Computed values

## clean (10-10)-oriented GaN surface, surface Ga atom (bonded to 3 N, and to O of the adsorbate; 0.1 Å above the adsorbate-free surface's top heavy atom) beside reacted H2O (split into OH (on Ga) and H (on N)), adsorbate coverage of 1.01 per nm²
r2SCAN on r2SCAN+rVV10 geometries results
remark: other products may be lower
Bader effective charge of gallium in the ground state: 1.71 e
Ga Bader charge (core-hole state, incl. hole charge): 2.06 e